| crystal | symmetry | system | method | result | measured |
|---|---|---|---|---|---|
| MgCl₂ | P-31m | gap: HSE06, wavelength: 589, thickness: 500 | an independent-particle absorption spectrum (r²SCAN, shifted to HSE06's gap) | calculated optical absorption edge minus bandgap 0.23 eV; variation of the optical absorption onset with polarisation 0.29 eV; linear absorption coefficient at a wavelength of 589 nm 0.00 per μm; photovoltaic efficiency limit for an absorber thickness of 500 nm 0.0 %; real part of the complex refractive index at 589 nm 1.77; Δn(589 nm) 0.007 | MgCl2 (chloromagnesite): refractive index = 1.675 (at 589 nm, anisotropic crystal) |
| Mg₂Ca₂GeSi | P4mm | - | an independent-particle absorption spectrum (r²SCAN, shifted to G0W0's gap) | calculated optical absorption edge minus bandgap 0.16 eV | - |
| MoCdMg₂O₆ | R3 | gap: HSE06, wavelength: 589, thickness: 500 | an independent-particle absorption spectrum (r²SCAN, shifted to HSE06's gap) | calculated optical absorption edge minus bandgap 0.11 eV; variation of the optical absorption onset with polarisation 0.00 eV; linear absorption coefficient at a wavelength of 589 nm 0.00 per μm; photovoltaic efficiency limit for an absorber thickness of 500 nm 0.9 %; real part of the complex refractive index at 589 nm 2.37; Δn(589 nm) 0.040 | - |
| GaLiCl₄ | I-4 | gap: HSE06, wavelength: 589, thickness: 500 | an independent-particle absorption spectrum (r²SCAN+rVV10, shifted to HSE06's gap) | calculated optical absorption edge minus bandgap 0.02 eV; real part of the complex refractive index at 589 nm 1.69; Δn(589 nm) 0.002 | - |
| HgLi₂SiTe₄ | I-42m | gap: HSE06, wavelength: 2000, thickness: 500 | an independent-particle absorption spectrum (r²SCAN+rVV10, shifted to HSE06's gap) | calculated optical absorption edge minus bandgap 0.09 eV; variation of the optical absorption onset with polarisation 0.14 eV; linear absorption coefficient at a wavelength of 2000 nm 0.00 per μm; photovoltaic efficiency limit for an absorber thickness of 500 nm 27.1 %; real part of the complex refractive index at 2000 nm 2.78; Δn(2000 nm) 0.151 | - |
| RbKWO4 | C2/m | gap: HSE06, wavelength: 589, thickness: 500 | an independent-particle absorption spectrum (r²SCAN, shifted to HSE06's gap) | calculated optical absorption edge minus bandgap 0.48 eV; real part of the complex refractive index at 589 nm 1.73; Δn(589 nm) 0.015 | - |
| Hf₂RbAsS₃ | Cm | gap: HSE06, wavelength: 589, thickness: 500 | an independent-particle absorption spectrum (r²SCAN+rVV10, shifted to HSE06's gap) | calculated optical absorption edge minus bandgap 0.02 eV; variation of the optical absorption onset with polarisation 1.25 eV; linear absorption coefficient at a wavelength of 589 nm 22.98 per μm; photovoltaic efficiency limit for an absorber thickness of 500 nm 20.8 % | - |
| SbS₂ | C2/m | gap: HSE06, wavelength: 589, thickness: 500 | an independent-particle absorption spectrum (r²SCAN+rVV10, shifted to HSE06's gap) | calculated optical absorption edge minus bandgap 0.68 eV; variation of the optical absorption onset with polarisation 0.16 eV; linear absorption coefficient at a wavelength of 589 nm 0.00 per μm; photovoltaic efficiency limit for an absorber thickness of 500 nm 8.8 %; real part of the complex refractive index at 589 nm 3.35; Δn(589 nm) 0.951 | - |
| Sn₈Ga₅KO₁₆ | I-4 | gap: G0W0, wavelength: 589, thickness: 500 | an independent-particle absorption spectrum (r²SCAN, shifted to G0W0's gap) | calculated optical absorption edge minus bandgap 0.08 eV; real part of the complex refractive index at 589 nm 1.86; Δn(589 nm) 0.014 | - |
| KBO₂ | R-3c | gap: HSE06, wavelength: 589, thickness: 500 | an independent-particle absorption spectrum (r²SCAN+rVV10, shifted to HSE06's gap) | calculated optical absorption edge minus bandgap 0.74 eV; real part of the complex refractive index at 589 nm 1.55; Δn(589 nm) 0.080 | refractive index = 1.526 (at 589 nm, middle principal value) |
| Li₂GeTe₂ | Pmn2₁ | gap: HSE06, wavelength: 1550, thickness: 500 | an independent-particle absorption spectrum (r²SCAN+rVV10, shifted to HSE06's gap) | calculated optical absorption edge minus bandgap 0.05 eV; real part of the complex refractive index at 1550 nm 4.12; Δn(1550 nm) 1.241 | - |
| Rb2TeI4Cl2 | I4/mmm | gap: HSE06, wavelength: 589, thickness: 500 | an independent-particle absorption spectrum (r²SCAN, shifted to HSE06's gap) | calculated optical absorption edge minus bandgap 0.39 eV; real part of the complex refractive index at 589 nm 2.72; Δn(589 nm) 0.843 | - |